Simulation summary

RPBE ΔSCF on r²SCAN+rVV10 geometries gives a surface Co atom (bonded to 9 Co, and to C of the adsorbate; 0.1 Å above the adsorbate-free surface's top heavy atom; one of 3 alike) beside reacted COS (split into CO (on Co) and S (on Co)) on clean (0001) surface of cobalt (coverage = 1.19/nm2) (remark: its lab check passed, but had no case like this; other products may be lower; about the mean of a spin-split line) a binding energy offset of the cobalt 2p3/2 photoemission peak from the substrate's own peak of -0.12 eV. RPBE ΔSCF on r²SCAN+rVV10 geometries predicts that a surface Co atom (bonded to 7 Si, and to Al of the adsorbate; 0.6 Å below the adsorbate-free surface's top heavy atom) beside intact adsorbed Al(NMe2)3 on bare CoSi2(111), ending in a Si-Co-Si trilayer (coverage 0.91 per nm²) (remark: its lab check passed, but had no case like this) has a binding energy offset of the cobalt 2p3/2 photoemission peak from the substrate's own peak of 0.02 eV. r²SCAN ΔSCF on r²SCAN+rVV10 geometries gives a Co atom (bonded to 5 C and Co; one of 2 alike) of intact adsorbed dicobalt hexacarbonyl tert-butylacetylene on clean monoclinic HfO2(-111) slab (coverage = 0.76/nm2) (remark: not checked against measurements; at best metastable, as a reacted form is lower; less sure for a transition metal in a compound) a core-level Co 2p3/2 binding-energy shift (relative to Co bonded to 5 C and Co in gaseous CCTBA) of -1.19 eV, an initial-state part of the Co 2p3/2 shift (relative to Co bonded to 5 C and Co in gaseous CCTBA) of -0.30 eV and a final-state (screening) part of the Co 2p3/2 shift (relative to Co bonded to 5 C and Co in gaseous CCTBA) of -0.89 eV.